WC gives a Ga2AuBa(001) slab [Cmcm, #63] (7.2 Å thin film) a work function of 2.49 eV.

DFT-LDA predicts that an Al5Ni(110) slab [P4/mmm, #123] (9.9 Å thin film) has a work function of 4.51 eV.

HSE06 hybrid DFT predicts that a CoHfGe2(101) slab [P4/nmm, #129] (10.4 Å thin film) has a work function of 4.80 eV.

DFT-LDA gives the (10-10) surface of Cu5Si [P-62m] (15.2 Å film) a work function of 4.82 eV.